Calculated properties

Within PBEsol, the magnesium zinc oxide Mg2Zn3O5 in Imm2, No. 44 ((001) in-plane biaxial strain of -2.25%) is found to have a volume of 11.7 Å³ per atom. Within rSCAN, a two-dimensional crystal of MoSeTe (+1.5% in-plane uniaxial strain perpendicular to the shortest lattice vector, other dimensions fixed) (remark: doubtful) is found to have an electron affinity of 4.56 eV.